Calculated properties

* YSc4N5 (space group Immm): PET-MAD-S 1.6 (machine-learned potential) volume 12.0 Å³/atom
* monoclinic ZrPtSe4 (space group P2/m): PBE+D3(BJ) volume 22.2 Å³/atom
* TiTa2Si6 (space group C222): DFT (PBEsol) volume 14.2 Å³/atom
* rhombohedral SbAs3 (space group R-3m): SevenNet-l3i5 (machine-learned potential) volume 25.2 Å³/atom
* Fe3Cu (space group Pm-3m): DFT-LDA volume 10.4 Å³/atom
* rhombohedral Zn3SSe2 (space group R3): Stillinger-Weber (force field) volume 21.9 Å³/atom
* Ga5N2Sb2As (space group C2): MACE-MPA-0 (machine-learned potential) volume 20.0 Å³/atom
* hexagonal ordered In0.5Ga0.5S (space group P6_3mc): r2SCAN+D4 volume 24.1 Å³/atom
* monoclinic BiScTe3 (space group Cm): PET-MAD-S 1.6+D3(BJ) (machine-learned potential) volume 31.9 Å³/atom
* Fe2CoPd (space group Cmcm): EAM (force field) volume 12.2 Å³/atom
* trigonal GeSe2 (space group P3_121): MACE-MPA-0 (machine-learned potential) volume 27.4 Å³/atom
* rhombohedral Na2Sr6BiSbO12 (space group R-3): SevenNet-0+D3(BJ) (machine-learned potential) volume 15.0 Å³/atom